Calculated properties

According to DFT (r2SCAN), AgInNi (Cmcm) has a Vzz(Ni) of -0.83 ×10²¹ V/m², an EFG asymmetry (Ni) of 0.14, a magnitude of e²qQ/h at the Ni site of 3.24 MHz, a highest NQR transition frequency for Ni of 1.63 MHz, a Vzz(Ag) of -1.39 ×10²¹ V/m² and an EFG asymmetry (Ag) of 0.43.
At the DFT (r2SCAN) level, Mg₂₃Y₆Zn (Fm3̄m) shows a Vzz(Zn) of 0.00 ×10²¹ V/m².
According to DFT (r2SCAN), CaY2Cu2Al7 (R-3m) has a Vzz(Ca) of 0.98 ×10²¹ V/m², an EFG asymmetry (Ca) of 0.00, a magnitude of e²qQ/h at the Ca site of 0.963 MHz, a highest NQR transition frequency for Ca of 0.206 MHz, a Vzz(Y) of 2.01 ×10²¹ V/m² and an EFG asymmetry (Y) of 0.00.
According to r2SCAN+rVV10, AmBr₆Fr₂Na (Fm3̄m) has a Vzz(Br) of 7.54 ×10²¹ V/m², an EFG asymmetry (Br) of 0.18, a magnitude of e²qQ/h at the Br site of 56.3 MHz and a highest NQR transition frequency for Br of 28.3 MHz.
According to DFT (r2SCAN), SnYZn (P6₃/mmc) has a Vzz(Zn) of 1.47 ×10²¹ V/m², an EFG asymmetry (Zn) of 0.00, a magnitude of e²qQ/h at the Zn site of 4.33 MHz, a highest NQR transition frequency for Zn of 1.30 MHz, a Vzz(Sn) of -4.40 ×10²¹ V/m² and an EFG asymmetry (Sn) of 0.00.
At the DFT (r2SCAN) level, SrPd3Si (Imma) shows a Vzz(Sr) of 2.00 ×10²¹ V/m², an EFG asymmetry (Sr) of 0.24, a magnitude of e²qQ/h at the Sr site of 14.8 MHz, a highest NQR transition frequency for Sr of 2.45 MHz, a Vzz(Si) of -4.87 ×10²¹ V/m² and an EFG asymmetry (Si) of 0.01.
According to DFT (r2SCAN), Ba₂Si₃SnZn₄ (P4mm) has a Vzz(Sn) of 11.6 ×10²¹ V/m² and an EFG asymmetry (Sn) of 0.00.
According to DFT (r2SCAN), As₃AuCa₂Pd₄ (P4̄m2) has a Vzz(Ca) of 0.65 ×10²¹ V/m², an EFG asymmetry (Ca) of 0.72, a magnitude of e²qQ/h at the Ca site of 0.643 MHz and a highest NQR transition frequency for Ca of 0.130 MHz.